Computed values

Q: What does HSE06 on r²SCAN geometries give for cubic SrTiO3 (Pm-3m) with Cl/(Cl+O) = 4.17% (2.1×10²¹ cm⁻³) (periodically repeated neutral dopants, lattice constants fixed at the undoped r2SCAN values, no SOC) (remark: not checked against measurements; forms that distort the whole host were lower)?
A: The doping-induced shift of the lowest sublevel of the split valence band edge is -0.097 eV, the spectral weight of the lowest VBM-derived level is 57 %, the doping-induced shift of the second-lowest sublevel of the split valence band edge is -0.002 eV and the second-lowest-sublevel spectral weight of the split valence band edge E_v is 33 %.

Q: What does LAK on r²SCAN geometries give for the F-43m SiGe host with oxygen incorporated at 3.12% of the germanium lattice positions (7.3×10²⁰ cm⁻³) (ordered alloy, periodic array of neutral dopants, at the undoped r2SCAN lattice, site symmetry mm2, no spin-orbit coupling) (remark: not checked against measurements)?
A: The doping-induced shift of the lowest sublevel of the split valence band edge is -0.180 eV, the spectral weight of the lowest VBM-derived level is 49 %, the doping-induced shift of the second-lowest sublevel of the split valence band edge is 0.037 eV, the second-lowest-sublevel spectral weight of the split valence band edge E_v is 30 %, the doping shift of the third-lowest level of the split valence-band edge is 0.783 eV and the SW of the third-lowest valence-band-edge sublevel is 12 %.